Computed values

Formula, Symmetry, System, Functional, Remark, Result
YAg₃P, P4mm, -, PBEsol, -, formation enthalpy -0.4 eV per atom
NaLi₂O₃, R32, -, PBEsol, doubtful: the cell and its end members may not have kept one structure, mixing enthalpy with respect to P-6m2 LiO and P-6m2 NaO 106.0 meV per atom
AlGa3P4, Amm2, -, PBEsol+D3(BJ), -, mean atomic volume 21 Å3/atom
YW5, P2/m, -, GAM, -, N(E) within ~0.4 eV of EF 0.733 states/eV per atom
MgZn₅S₂Se₄, Cm, uniaxially strained by -1% along [001], MACE-MPA-0 (machine-learned potential), -, mean atomic volume 23 Å3/atom
Ca₂SSe, P4/mmm, -0.75% isotropic strain within the (001) plane, PBEsol on HSE06 bands + spin-orbit coupling, -, "electron mobility averaged over all directions at 300 K 70.21 cm² V⁻¹ s⁻¹; average electron mobility in the strained plane at 300 K 71.45 cm² V⁻¹ s⁻¹; μn (300 K, normal to strain plane) 67.72 cm² V⁻¹ s⁻¹; direction-averaged hole drift mobility at 300 K 38.80 cm² V⁻¹ s⁻¹; 300 K average hole mobility in the plane of the applied strain 43.31 cm² V⁻¹ s⁻¹; hole drift mobility perpendicular to the plane of strain (T = 300 K) 29.78 cm² V⁻¹ s⁻¹"
Ba₂YAg₅S₆, C2/m, +1% isotropic strain within the (010) plane, r2SCAN0, -, calculated Eg 3.0 eV
Mo₂CSi, P6₃/mmc, -, r²SCAN, -, formation enthalpy -0.1 eV per atom
FeCoSn₄, I422, -, HSE06, -, net spin moment 0.7 μB/atom
thortveitite (Sc₂Si₂O₇), C2/m, -3% isotropic strain within the (100) plane, PBEsol, -, elastic strain energy 15.64 meV per atom; average in-plane stress (tensile positive) -7.338 GPa
InAl₃AsSb₃, R3m, -, PET-OMAD-S (machine-learned potential), without LO-TO splitting, highest-frequency Γ mode without LO–TO splitting 340 1/cm
Zr₂InZn, P4/mmm, -, r2SCAN+SOC, -, N(E) within ~0.2 eV of EF 0.859 states/eV per atom; Fermi-surface average of vF 2.782 10⁵ m/s